Computed values

When monoclinic Ca6MgAg5 in P2/m is calculated with r2SCAN meta-GGA, the colour CIELAB (L*) is 83, the colour CIELAB (a*) is 0.00, the colour CIELAB (b*) is 11 and the colour CIELAB (C*) is 11. When the 99Ru Mössbauer spectrum of WMoRu6 in P-6m2 is calculated with r2SCAN meta-GGA, the mean isomer shift against Ru metal is 0.05 mm/s. We ran r2SCAN meta-GGA on tetragonal Nb2VGa2 in P4/mbm and found that its colour CIELAB (L*) is 76, its colour CIELAB (a*) is 0.00, its colour CIELAB (b*) is 0.00 and its colour CIELAB (C*) is 0.00. We ran HSE06 hybrid DFT on tetragonal Sr2Pd4BiSb3 in P-4m2 and found that its calculated band gap is 0.00 eV. When monoclinic Na2Am(CO3)(PO4) in P2_1/m is calculated with r2SCAN meta-GGA, the magnetic moment is 0.50 μB/atom. We ran r2SCAN meta-GGA on tetragonal Y4HfN5 in I4 and found that its interband ε2 (0.5 eV) is 16, its interband ε2 (0.75 eV) is 3.5, its interband ε2 (1 eV) is 1.4, its interband ε2 (1.25 eV) is 0.78, its interband ε2 (1.5 eV) is 0.58 and its interband ε2 (2 eV) is 0.15. We ran r2SCAN meta-GGA on Sr4TiN4 in P-1 and found that its shear modulus is 34.8 GPa, its Young's modulus is 91.0 GPa, its Poisson ratio is 0.31, its density is 4.56 g/cm³, its hydrostatic bulk modulus is 78.2 GPa and its universal anisotropy index is 1.3. We ran r2SCAN+rVV10 on monoclinic NaTl2NpTe4 in P2/m and found that its sizes of spin moments (with spin-orbit coupling, Np) is 3.38 μB. When trigonal SrEuCd2Pb2 in P3m1 is calculated with r2SCAN meta-GGA, the calculated band gap is 0.00 eV. When hexagonal Li10N3I in P-6m2 is calculated with r2SCAN meta-GGA, the electrons per atom (filled shells, N 2p) is 4.9, the band centre from the valence band top (filled shells, N 2p) is -0.72 eV, the electrons per atom (filled shells, I 5p) is 5.6 and the band centre from the valence band top (filled shells, I 5p) is -3.78 eV. When orthorhombic Na3Ca2TaO6 in Fddd is calculated with r2SCAN meta-GGA, the electron mass (along a) is 0.83 m_e, the electron mass (along c) is 1.5 m_e and the electron mass (along b) is 1.9 m_e. When cubic Na6O(AsO4)I in F-43m is calculated with r2SCAN meta-GGA, the electron density of states mass is 0.40 m_e, the effective density of conduction states at 300 K is 6.3e+18 per cm³, the distance to the next conduction band is 2.82 eV, the hole density of states mass is 46 m_e, the effective density of valence states at 300 K is 7.8e+21 per cm³ and the distance to the next valence band is 0.00 eV. When orthorhombic calcium thioaluminate in Cccm is calculated with r2SCAN meta-GGA, the nearest neighbours (Al–S) is 2.24 Å and the nearest neighbours (Ca–S) is 3.01 Å. We ran r2SCAN+U on trigonal NaMgMoF6 in P-31c and found that its mean Bader basin volume (Na) is 8.3 Å³, its mean Bader basin volume (Mg) is 4.5 Å³, its mean Bader basin volume (Mo) is 13.3 Å³ and its mean Bader basin volume (F) is 15.4 Å³. We ran r2SCAN meta-GGA on CaMg5Zn2 in Immm and found that its interband ε2 (0.5 eV) is 48, its interband ε2 (0.75 eV) is 40, its interband ε2 (1 eV) is 44, its interband ε2 (1.25 eV) is 39, its interband ε2 (1.5 eV) is 35 and its interband ε2 (2 eV) is 19. When KNa4SbO5 in C2/m is calculated with r2SCAN shifted to the HSE06 gap, the onset of direct absorption at 1 per μm is 3.51 eV, the calculated onset above band gap is 0.55 eV, the onset of direct absorption at 10 per μm is 4.16 eV, the direct absorption at 589 nm is 0.00 per μm and the efficiency of an ideal solar cell 0.5 μm thick by direct absorption is 1.2 %. We ran r2SCAN meta-GGA on cubic Ce3In in Pm-3m and found that its mean Bader basin volume (Ce) is 27.1 Å³ and its mean Bader basin volume (In) is 35.9 Å³. When Y2Ru5ZnB2 in P4/mbm is calculated with r2SCAN meta-GGA, the interband ε2 (0.5 eV) is 78, the interband ε2 (0.75 eV) is 47, the interband ε2 (1 eV) is 49, the interband ε2 (1.25 eV) is 34, the interband ε2 (1.5 eV) is 24 and the interband ε2 (2 eV) is 16. When tetragonal La2ScPt4Ge3 in P-4m2 is calculated with r2SCAN meta-GGA, the reflectance (450 nm) is 45 %, the reflectance (550 nm) is 40 %, the reflectance (633 nm) is 42 % and the reflectance (650 nm) is 41 %. We ran r2SCAN meta-GGA on hexagonal Zr4C2SbSe in P-6m2 and found that its interband ε2 (3 eV) is 10 and its interband ε2 (5 eV) is 11. When monoclinic Ba2P7Br in P2_1/m is calculated with r2SCAN+rVV10, the mean Bader charge (Ba) is 1.48 e, the mean Bader charge (P) is -0.31 e and the mean Bader charge (Br) is -0.78 e. When cubic IrGaGe in F-43m is calculated with r2SCAN meta-GGA, the formation energy is -0.30 eV/atom. We ran HSE06 hybrid DFT on triclinic C10H10N2O8S2Zn in P-1 and found that its calculated band gap is 3.91 eV. When monoclinic Sr2Mn(PO4)(P2O7) in P2_1/c is calculated with r2SCAN+U, the nearest neighbours (P–O) is 1.49 Å, the nearest neighbours (Mn–O) is 1.91 Å and the nearest neighbours (Sr–O) is 2.40 Å.